DFT results

MgO4Y2 [P2_1/m, No. 11] / r2SCAN meta-GGA / density ρ 5.04 g cm⁻³ / decomposition energy (negative if stable) 152 meV per atom / cohesive energy (E_coh) 6.51 eV/atom
KNiO2 [C2/m, No. 12] / r2SCAN meta-GGA / density ρ 4.61 g cm⁻³ / decomposition energy (negative if stable) 102 meV per atom / cohesive energy (E_coh) 4.05 eV/atom
CaCd2Cl6 [P-31m, No. 162] / AFQMC on cohesion (against r²SCAN) / AFQMC correction to the cohesive energy 0.03 eV/atom
Na7O6V [P4_2/nnm, No. 134] / r2SCAN meta-GGA / net magnetization 0.00 Bohr magnetons per atom